First-principles data

| Formula | Symmetry | Case | Method | Remark | Electron effective mass [m_e] |
|---|---|---|---|---|---|
| Pb2ZrSnO6 | R3m | - | PBEsol | - | 0.35 |
| MoAsF | R3m | +2.25% uniaxial strain along [1-100] | PBE+D3(BJ) | doubtful | 0.97 |
| In2PI | P-6m2 | - | LDA | doubtful | 1.37 |
| Zn4GeSiO8 | P3m1 | - | LDA | - | 0.29 |
| Sc3In2N5 | I4/mmm | +2.25% uniaxial strain along [001], other dimensions held | r2SCAN | - | 0.35 |
| CsLiH2O2 | Pm | - | PBEsol | - | 0.51 |
| MgZn7S8 | Pm | - | PBE | - | 0.19 |
| SnSi3Ge4 | P-4m2 | -0.8% uniaxial strain along [001] | GFN1-xTB (tight binding) | doubtful: the gap is so narrow that the bands may be inverted | 0.31 |
| InGaAl2O6 | R3 | -3.6% biaxial strain in the (10-10) plane | LDA | - | 0.34 |
| BaSnF6 | R-3 | +1.5% biaxial strain in the (0001) plane, other dimensions held | mBJ | - | 0.97 |
| Ge3Si3N8 | Pm | +1.6% biaxial strain in the (010) plane | PBEsol | - | 0.35 |
| CsCNTe | Pnma | - | PBE+D3(BJ) | - | 0.90 |
| Zn4HgTe5 | Imm2 | - | GLLB-SC | - | 0.07 |
| KLaTi2O6 | Pmm2 | +3.6% shear strain between [001] and [010] | PBE | - | 0.59 |
| MgZnO2 | P3m1 | +1.6% biaxial strain in the (0001) plane, other dimensions held | PBE | - | 0.25 |
| InAlO3 | R3m | - | PBEsol | - | 0.25 |
| LiBiO3 | R-3 | - | PBE | - | 0.37 |
| Mg2Cd4Se3Te3 | P3m1 | -0.8% uniaxial strain along [11-20] | PBEsol | - | 0.09 |
| GeSi3O8 | P312 | - | r2SCAN | - | 0.68 |
| AgCrO2 | C2/m | on the lattice of NaCrO2 | PBEsol+U | - | 0.40 |
| KYSn2O6 | P4/mmm | - | WC | - | 0.21 |
| ScAlN2 | C2/m | +1.6% biaxial strain in the (010) plane, other dimensions held | PBE | - | 0.37 |
| YLuSi2O7 | C2 | - | PBE | - | 0.48 |
| Cd4HgS5 | Imm2 | +2% biaxial strain in the (001) plane | LDA | - | 0.06 |